{"formula": "RuIr2Si2", "sg": "P-3m1", "case": "(11-20) surface, 11.9 Å film", "xc": "hybrid DFT (HSE06)", "work function [eV]": 4.94}
{"formula": "HfTiNbPd(110)", "sg": "P4mm", "case": "thickness t = 4.6 Å", "xc": "hybrid DFT (HSE06)", "work function [eV]": 3.86}
{"formula": "Fe2Co", "case": "(001) film, about 12 Å thick ({110} on the underlying cubic axes)", "xc": "vdW-DF-C09", "work function [eV]": 4.75}
{"formula": "ThBrCl", "sg": "P21/m", "case": "atomically thin sheet, 2L", "xc": "r²SCAN+D3(BJ)", "work function [eV]": 4.77}
{"formula": "La2NiSn4(110)", "sg": "Amm2", "case": "thickness t = 4.8 Å", "xc": "DFT (r2SCAN)", "work function [eV]": 3.45}
{"formula": "BaZnBiSb(100)", "sg": "I4/mmm", "case": "thickness t = 6.8 Å", "xc": "DFT (r2SCAN)", "work function [eV]": 3.80}
{"formula": "MnGaSi", "sg": "I4/mmm", "case": "(101) surface, 8.7 Å film", "xc": "hybrid DFT (HSE06)", "remark": "doubtful", "work function [eV]": 4.11}
{"formula": "NbFe2In(110)", "sg": "Fm-3m", "case": "thickness t = 8.6 Å", "xc": "MS-PBEl", "work function [eV]": 4.27}
{"formula": "Bi2Sb4S4Te5", "case": "Sn substituting for Bi (Sn_Bi) (next to 2 S and 4 Te) in a sheet, on 1 of 4 sublattice sites", "xc": "DFT (r2SCAN)", "remark": "doubtful", "work function [eV]": 5.08}
{"formula": "HfSbTe4", "sg": "C2/m", "case": "atomically thin sheet, 1 ML", "xc": "rVV10", "work function [eV]": 5.42}
{"formula": "Hf2Si (dihafnium silicide)", "sg": "P-62m", "case": "(10-10)-oriented surface, thickness t = 6.3 Å", "xc": "DFT (r2SCAN)", "work function [eV]": 3.98}
{"formula": "K2IrO4(001)", "sg": "C2/m", "case": "thickness t = 5.8 Å", "xc": "DFT-PBEsol", "work function [eV]": 3.00}
{"formula": "Ti3V2N4", "sg": "C2/m", "case": "(001) surface, 12.4 Å film", "xc": "DFT-PBEsol", "work function [eV]": 3.82}
{"formula": "TaW6(101)", "sg": "I4/mmm", "case": "thickness t = 9.4 Å", "xc": "DFT (LDA)", "work function [eV]": 3.71}
{"formula": "MoAl(100)", "sg": "P4/nmm", "case": "thickness t = 9.6 Å", "xc": "WC", "work function [eV]": 4.09}
{"formula": "Mg4AgCu(100)", "sg": "I422", "case": "thickness t = 16.2 Å", "xc": "r²SCAN+rVV10", "work function [eV]": 3.60}
{"formula": "ScAgTe2O8", "sg": "Cmmm", "case": "(100) surface, 10.1 Å film", "xc": "DFT (r2SCAN)", "work function [eV]": 7.00}
{"formula": "CoNi5", "sg": "Cmmm", "case": "(010) surface, 10.4 Å film", "xc": "DFT-PBEsol", "work function [eV]": 5.00}
{"formula": "MgIrZn2(100)", "sg": "I-4m2", "case": "thickness t = 7.5 Å", "xc": "DFT-PBEsol", "work function [eV]": 4.07}
{"formula": "Co2NiSi3", "case": "(11-20) slab, ~8 Å slab cut parallel to {110} of the cubic parent structure, with Mn occupying the outermost Co sites", "xc": "hybrid DFT (HSE06)", "work function [eV]": 4.77}
{"formula": "Sc4HfAl2", "sg": "R-3m", "case": "(10-11) surface, 12.3 Å film", "xc": "DFT-PBEsol", "work function [eV]": 3.36}
{"formula": "LaTi2Ga4(100)", "sg": "I4/mmm", "case": "thickness t = 13.7 Å", "xc": "mBEEF", "work function [eV]": 4.41}
{"formula": "Ta2NbMo8(001)", "sg": "C2/m", "case": "thickness t = 20.5 Å", "xc": "DFT-PBEsol", "work function [eV]": 3.87}
{"formula": "Pd2CuSn4(10-11)", "sg": "R-3m", "case": "thickness t = 7.4 Å", "xc": "DFT (r2SCAN)", "work function [eV]": 4.38}